Q: What does SevenNet-0 (machine-learned potential) give for GeSi₂C₂Sn (space group #8) (remark: doubtful: it relaxed to a cell whose proportions differ from the given one's by over 8%)?
A: The GH is 49.82 GPa, the Young's modulus E in the Hill approximation is 131.2 GPa, the ν_VRH is 0.317, the Vickers hardness (empirical model) is 7.523 GPa, the aggregate compressional wave velocity VP is 6.098 km/s and the polycrystalline transverse sound velocity is 3.156 km/s.

Task: estimate the GGA-PBEsol result for In substituting for Ag in RuNiAgAl₂ (space group #107) (1 in 5).
Answer: unit-cell edge length a 3.000 angstrom, cell length c 15.12 angstrom, average distance from the dopant site to its 14 nearest neighbors 2.870 angstrom and ΔV_atom/V_atom 1.318 %

Task: estimate the LAK result for the (11-20) surface of 6R-CaGe2 (space group R-3m) (4.0 Å film).
Answer: calculated E_gap 0.0 eV

Q: What does r²SCAN give for a neutral P-on-Al antisite in In3AlP3Sb (space group R3m) (32-atom cell, from the pure elements) (remark: doubtful)?
A: The energy of formation is 2.8 eV.